| Formula | System | Functional | Remark | Average ion-clamped dielectric constant ε∞ |
|---|---|---|---|---|
| monoclinic P21/c ZrO2 with Ge replacing 6.25% of the cations, the Ge filling neighbouring cation planes one after another, normal to the polar phase's c axis | Zr30Ge2O64 periodic cell, no epitaxial constraint, relaxed lattice | LDA | not checked against measurements | 5.26 |
| t-phase ZrO2 (space group P42/nmc) | epitaxially strained to the (101) plane of the polar phase at -3% biaxial strain, in its own lowest-energy orientation | r2SCAN+rVV10 | not checked against measurements | 5.09 |